Calculated properties

When Zr2NbPd [P4/mmm, #123] is calculated with PBEsol, the bulk elastic modulus is 141 GPa.
We ran PET-OMAD-S+D3(BJ) (machine-learned potential) on Sc2SiGeSe6 [R3] and found that its bulk elastic modulus is 41 GPa.
When CsMgRhCl6 [P312, #149] is calculated with PET-OMAD-S (machine-learned potential), the bulk elastic modulus is 20 GPa.
We ran PBEsol on Cs3OI [Pm-3m] and found that its bulk elastic modulus is 17 GPa.
When Al5N2P2As [Imm2, #44] is calculated with MACE-MPA-0 (machine-learned potential) (remark: doubtful: it relaxed to a cell whose proportions differ from the given one's by over 8%), the bulk elastic modulus is 106 GPa.
When Zr4C3N [P4/mmm, #123] is calculated with PBEsol (remark: doubtful: two programs disagree under PBEsol), the bulk elastic modulus is 245 GPa.
We ran PET-OMat-S (machine-learned potential) on SrRuNiSi2 [I-4m2, #119] and found that its bulk elastic modulus is 81 GPa.
We ran MACE-MPA-0 (machine-learned potential) on CsKPdC2 [P3m1, #156] and found that its bulk elastic modulus is 32 GPa.
We ran EAM (force field) on Ti4W5 [P-3m1, #164] and found that its bulk elastic modulus is 222 GPa.
When CoRhPt4Al6 [I4/mmm, #139] is calculated with PBEsol, the bulk elastic modulus is 182 GPa.
When HfSiC2 [P3m1] is calculated with PET-OMAD-S+D3(BJ) (machine-learned potential), the bulk elastic modulus is 177 GPa.
When CaNiZn [Imma, #74] is calculated with PBEsol, the bulk elastic modulus is 77 GPa.
We ran HISS on CaScCu2Ga2 [P-3m1, #164] and found that its bulk elastic modulus is 67 GPa.
When ordered HgAs1.5P0.5 [Pc, #7] is calculated with HSE06, the bulk elastic modulus is 52 GPa.
We ran HSE06 on TaCoNi [Imma, #74] and found that its bulk elastic modulus is 256 GPa.
We ran PET-OMAD-S (machine-learned potential) on RhAl3 [Cmcm, #63] and found that its bulk elastic modulus is 129 GPa.
We ran PBEsol on SrNa2SiS3Se [Cm, #8] and found that its bulk elastic modulus is 28 GPa.
We ran HSE06 on RuNi3 [I4/mmm, #139] and found that its bulk elastic modulus is 253 GPa.
When LiNbPtCd [F-43m, #216] is calculated with LDA, the bulk elastic modulus is 176 GPa.
When Ti2Ga [P6_3/mmc, #194] is calculated with PBEsol, the bulk elastic modulus is 131 GPa.
We ran PET-OMat-S (machine-learned potential) on ordered Cs2Te0.5Se0.5S2 [Cm, #8] and found that its bulk elastic modulus is 12 GPa.
We ran PBEsol on VTa4NbC6 [P-3m1, #164] and found that its bulk elastic modulus is 333 GPa.
We ran PBEsol on CsRbS [P63/mmc] and found that its bulk elastic modulus is 18 GPa.
When Zr3Pt6Fe2Co [C2/m, #12] is calculated with r²SCAN, the bulk elastic modulus is 196 GPa.
We ran PBEsol on MgTaIr2 [P4/mmm, #123] and found that its bulk elastic modulus is 177 GPa.
When ordered Hf0.5Zr0.5SeTe [P-3m1, #164] is calculated with rVV10, the bulk elastic modulus is 31 GPa.
When Be2C3 [Pnnm] is calculated with MACE-MPA-0+D3(BJ) (machine-learned potential) (remark: doubtful: it relaxed to a cell whose proportions differ from the given one's by over 8%), the bulk elastic modulus is 164 GPa.
We ran PET-OMAD-S (machine-learned potential) on InZnGaAl2 [I4mm, #107] and found that its bulk elastic modulus is 61 GPa.
We ran MACE-MPA-0 (machine-learned potential) on Sc3CuNi2 [P4/mmm, #123] and found that its bulk elastic modulus is 99 GPa.
When SiTe2F5 [C2/m, #12] is calculated with rVV10, the bulk elastic modulus is 34 GPa.
We ran PBEsol on CaZr2SeO8 [Cmmm, #65] and found that its bulk elastic modulus is 182 GPa.
We ran PET-MAD-S 1.6 (machine-learned potential) on CuHf3N4 [Pm-3m, #221] and found that its bulk elastic modulus is 273 GPa.